[GGA-PBE] aluminum nitride (11-20), 6.3 Å film: average nearest-neighbor distance = 1.828 Å, slab thickness d between the centres of the outermost atoms = 4.675 Å, separation of the closest pair of atoms = 1.796 Å
[GGA-PBEsol] monoclinic PtSnTe4 (100) (C2/m, No. 12), 16.4 Å film: average nearest-neighbor distance = 2.749 Å, slab thickness d between the centres of the outermost atoms = 14.11 Å, separation of the closest pair of atoms = 2.685 Å